Crystal & Symmetry & System & Method & Remark & Result \\
\hline
Ru(0001) with adsorbed Ru(CH2CHCHCH2)(CO)2 & - & - & rev-vdW-DF2 & - & shortest Ru(adsorbate)–Ru(surface) bond length 2.43 angstrom; d(C_ads–Ru_surf), shortest 1.96 angstrom; d(H_ads–Ru_surf), shortest 1.95 angstrom; C–H bond length in the adsorbate 1.16 angstrom; longest Ru-C bond length in the adsorbate 2.26 angstrom; longest C-C bond length in the adsorbate 1.49 angstrom \\
splitting of RhCl(CO)* into co-products RhCl* and CO* on the (111) face of rhodium & - & - & optB88-vdW//rev-vdW-DF2 & the same calculation in rev-vdW-DF2 missed its lab check; an earlier saddle may be higher & activation barrier relative to the adsorbed reactant 0.53 eV \\
gaseous Al(iPr)Cl2 & - & name: dichloro(isopropyl)aluminium & B2GP-PLYP-D3(BJ)//ωB97X-D3(BJ) & - & vertical ionization energy 9.99 eV; adiabatic IE 8.99 eV \\
wurtzite-type ZnO with magnesium substituted on 16.7% of the cation sites & - & zero pressure, one Zn40Mg8O48 SQS & LDA & not checked against measurements & static dielectric constant perpendicular to c at fixed strain 8.33; static dielectric constant parallel to c at constant strain, ε∥^S 9.17 \\
gas-phase silylation TS for TiBr4 + SiH4 → Ti(SiH3)Br3 + HBr & - & on the singlet surface & ωB97X-D3(BJ) & - & interatomic distance R(Ti-Br) of the cleaving bond 2.72 angstrom; bond order (Mayer) of the Ti–Br bond undergoing cleavage 0.55; interatomic distance R(H-Si) of the cleaving bond 2.06 angstrom; bond order (Mayer) of the H–Si bond undergoing cleavage 0.13; distance between the Ti and Si atoms of the bond being made 2.63 angstrom; Ti–Si Mayer bond order (forming bond) 0.82 \\
AlB2-type MgB2 & P6/mmm & - & PBEsol + Boltzmann transport & the same calculation in r2SCAN missed its lab check; the phonons aren't converged & electron mean free path λ along a at 295 K, from the ρλ product and the phonon-limited resistivity 14.6 nm; EMFP at 295 K, ∥ c (ρλ product / phonon-limited resistivity) 19.6 nm; current-weighted average electronic mean free path in the a direction at 295 K 19.3 nm; current-weighted electron mean free path along the c axis at 295 K 21.9 nm \\
clean Si(001)-(2×1) surface, εxx = εyy = −1.5% & - & neutral In atom on Si's site, 2.29 nm² simulation cell & RPBE//r2SCAN+rVV10 & r2SCAN+rVV10 missed its lab check; includes a rearrangement of the surface; may include the trapping of the dopant's carrier & segregation energy from layer 9 to layer 4 (beneath a dimer row), negative if favorable -0.40 eV \\
amorphous indium zinc oxide with an atomic In:Zn ratio of 2:1 & - & O atom (neighbours In at 2.11 Å (which has 4 O), In at 2.16 Å (6 O), In at 2.17 Å (5 O), In at 2.33 Å (6 O); 2.71 Å from the defect) at interstitial H (charge -1; as H on metal; nearest metals In at 1.8 Å, In at 2.1 Å, In at 2.7 Å, Zn at 3.1 Å and Zn at 3.4 Å) & r2SCAN ΔSCF & not checked against measurements; a learned potential made the glass; usually not the lowest form at this charge; without the cell's charged background, about 0.2 eV higher per unit of positive charge & O 1s core-level shift (CLS) from the mean O binding energy in the pristine film 0.09 eV \\